DFT results

r²SCAN+rVV10 gives a surface Cu atom (bonded to 9 Cu, and to N of the adsorbate; 0.1 Å above the adsorbate-free surface's top heavy atom) beside intact adsorbed SiH3(NMe2) on bare (111)-oriented copper surface (adsorbed at a surface density of 1.14 × 10¹⁴ per cm²) a shortest Cu-Cu bond distance of 2.49 Å, a longest Cu–Cu bond length of 2.62 Å and a d(Cu–N_ads) of 2.18 Å.